First-principles data

r2SCAN+rVV10, with independent particles gives CaGaN (P4/nmm) an Im(ñ) of the film at 365 nm of 1.24 and a real part of the film's complex refractive index at 365 nm of 2.35.
r2SCAN, with independent particles gives LiPrAs (lithium praseodymium arsenide) (P4/nmm) an Im(ñ) of the film at 365 nm of 2.01 and a real part of the film's complex refractive index at 365 nm of 3.29.
r2SCAN, with independent particles gives Pm6ZnS4 (promethium zinc sulfide) (Cmcm) an Im(ñ) of the film at 365 nm of 1.46 and a real part of the film's complex refractive index at 365 nm of 1.59.
r2SCAN, with independent particles gives Pt2ZrIn intermetallic (Fm-3m) an Im(ñ) of the film at 365 nm of 2.34 and a real part of the film's complex refractive index at 365 nm of 3.29.
r2SCAN, with independent particles gives CaLuMn4Si4 (calcium lutetium manganese silicide) (P4/mmm) an Im(ñ) of the film at 365 nm of 2.45 and a real part of the film's complex refractive index at 365 nm of 2.70.
r2SCAN+U with the gap of HSE06, with independent particles predicts that Cu2Nb2O7 (copper niobium oxide) (C2/c) has an Im(ñ) of the film at 365 nm of 0.02 and a real part of the film's complex refractive index at 365 nm of 2.32.
r2SCAN with the gap of HSE06, with independent particles predicts that SrVO2(PO4) (P21/c) has an Im(ñ) of the film at 365 nm of 0.00 and a real part of the film's complex refractive index at 365 nm of 2.09.
r2SCAN with the gap of HSE06, with independent particles gives K4RuO4 (potassium ruthenium oxide) (I4/m) an Im(ñ) of the film at 365 nm of 0.05 and a real part of the film's complex refractive index at 365 nm of 2.38.